MgZnO2 (Pmc21) with 12.5% of the Zn sites occupied by Al (2.6×10²¹ cm⁻³), atomically ordered alloy, neutral dopants on a regular lattice, r2SCAN cell of the dopant-free crystal, SOC off | r²SCAN (remark: the same calculation in HSE06 missed its lab check) | optical effective mass along a of the undoped host in the rigid-band approximation at the same electron concentration 0.591 m_0 | rigid-band optical effective mass of the undoped host along the b axis at the same electron density 0.612 m_0 | optical effective mass for E ∥ c (pure host, rigid bands, equal electron count) 0.599 m_0
MgZnO2 (space group 26, Pmc2₁) with an Si concentration of 6.6×10²⁰ cm⁻³ on Zn sites (3.12% of them), atomically ordered alloy, neutral dopants on a regular lattice, r2SCAN cell of the dopant-free crystal, SOC off | r²SCAN (remark: the same calculation in HSE06 missed its lab check) | optical effective mass along a of the undoped host in the rigid-band approximation at the same electron concentration 0.496 m_0 | rigid-band optical effective mass of the undoped host along the b axis at the same electron density 0.516 m_0 | optical effective mass for E ∥ c (pure host, rigid bands, equal electron count) 0.505 m_0